First-principles data

Calculations on RhPtCu$_3$ (space group C2/m, no. 12) with r2SCAN yield a field gradient Vzz (Rh) of -4.90 ×10²¹ V/m² and a field gradient's asymmetry (Rh) of 0.79.
Calculations on SrMnAuP (space group P4/nmm, no. 129) with r2SCAN yield a bulk modulus of 58 GPa.
With r2SCAN+U, we obtain for MnZr(AsO4)2 (space group I-4m2) an electrons per atom (filled shells, Mn 3d) of 5.1, a band centre from the valence band top (filled shells, Mn 3d) of -1.67 eV, an electrons per atom (filled shells, Zr 4d) of 1.7, a band centre from the valence band top (filled shells, Zr 4d) of -4.62 eV, an electrons per atom (filled shells, As 4s) of 0.5 and a band centre from the valence band top (filled shells, As 4s) of -9.54 eV.
With r2SCAN, we obtain for Cs$_3$Au$_2$Br (space group P4/mmm, no. 123) an electron density of states mass of 1.1 m_e, an effective density of conduction states at 300 K of 3e+19 per cm³, a distance to the next conduction band of 0.95 eV, a hole mass of 0.49 m_e, a hole density of states mass of 0.46 m_e and an effective density of valence states at 300 K of 7.9e+18 per cm³.